Simulation summary

- FeBi2(101) surface in I4/mcm, 4.4 Å thin film: GGA-PBEsol surface energy 0.6 J/m2
- elemental tin(110) surface in Pa-3, 6.4 Å thin film: r²SCAN (remark: doubtful: the cells may differ in a second way, such as a distortion that only some of them made, so their differences needn't come from the stated change) surface energy 0.3 J/m2; vs measured: Sn (phase not stated): mean surface energy 0.685 J/m² (at high temperature, zero creep)
- Mg3Hf3Zr(0001) surface in P63/m, 9.9 Å thin film: HSE (remark: doubtful: it includes the strain energy of another functional's geometry) surface energy 1.4 J/m2
- Pd3AuBi6Sb2 in R-3, (0001) surface, 4.0 Å film: r²SCAN (remark: doubtful: the cells may differ in a second way, such as a distortion that only some of them made, so their differences needn't come from the stated change) surface energy 0.3 J/m2
- PbSn2SSe2 in I4/mmm, (110) surface, 11.8 Å film: HSE (remark: doubtful: it includes the strain energy of another functional's geometry) surface energy 0.1 J/m2
- VWSn(101) surface in I4/mmm, 12.5 Å thin film: r²SCAN surface energy 2.1 J/m2
- B3 lithium chloride(110) surface, 11.5 Å thin film: MACE-MPA-0 (machine-learned potential) surface energy 0.2 J/m2
- MgCuAs in P3m1, (11-20) surface, 6.2 Å film: PET-OMat-S (machine-learned potential) surface energy 0.6 J/m2
- BeGeN2(010) surface in Pna21, 14.8 Å thin film: r²SCAN surface energy 2.1 J/m2
- Mg2FeGa3 in Cmcm, (110) surface, 9.0 Å film: HSE (remark: doubtful: it includes the strain energy of another functional's geometry) surface energy 0.7 J/m2
- Mn3P in Cmcm, (001) surface, 6.9 Å film: PET-OMat-S (machine-learned potential) (remark: not the ground state) surface energy 2.2 J/m2
- Na2HgF4(001) surface in C2/m, 10.2 Å thin film: HSE surface energy 0.2 J/m2